DFT results

According to r²SCAN+rVV10, Mg2BiBr (space group Cmcm) has a calculated least direct gap with spin-orbit coupling of 1.33 eV. At the r²SCAN+rVV10 level, In3ThCl7 (space group Cm) shows a calculated least direct gap with spin-orbit coupling of 3.04 eV. At the DFT (r2SCAN) level, Ba6Sc2W3O18 (barium scandium tungsten oxide) (space group R-3m, rhombohedral) shows a calculated least direct gap with spin-orbit coupling of 3.06 eV. According to r²SCAN+rVV10, Ta3SI7 (space group P3m1) has a calculated least direct gap with spin-orbit coupling of 0.70 eV. At the DFT (r2SCAN) level, Sr2PaNpO8 (space group P2/m) shows a calculated least direct gap with spin-orbit coupling of 1.12 eV. According to r²SCAN+rVV10, Rb2CeAu2Se4 (rubidium cerium gold selenide) (space group C2/m, monoclinic) has a calculated least direct gap with spin-orbit coupling of 0.21 eV. According to r²SCAN+rVV10, K2Ag2TiTe4 (potassium silver titanium telluride) (space group C222, orthorhombic) has a calculated least direct gap with spin-orbit coupling of 1.09 eV. According to r²SCAN+rVV10, Cs2Pb2Br5F (space group Amm2, orthorhombic) has a calculated least direct gap with spin-orbit coupling of 1.38 eV.